{"compound": "SmCsSe2", "space_group": "R-3m", "method": "r2SCAN", "density of states N(E) averaged over approximately EF ± 0.4 eV [states/eV per atom]": 1.025, "spin polarization near the Fermi level [%]": 96.49, "largest local spin magnetic moment μ_spin [μ_B]": 5.282}
{"compound": "Ag1 Pt1 Sr4", "space_group": "P4/mmm", "system": "Hg_{Ag}, 1 in 4", "method": "HISS", "density of states N(E) averaged over approximately EF ± 0.4 eV [states/eV per atom]": 0.557}
{"compound": "As1 La8 S3 Se4", "space_group": "R-3m", "system": "neutral V_{La} (next to 1 As, 2 S and 3 Se), 32-atom cell", "method": "PBEsol", "density of states N(E) averaged over approximately EF ± 0.4 eV [states/eV per atom]": 0.476}
{"compound": "SrRuP", "space_group": "P4/nmm", "system": "neutral Ru interstitial, 24-atom cell", "method": "vdW-DF3-opt2", "density of states N(E) averaged over approximately EF ± 0.4 eV [states/eV per atom]": 0.538}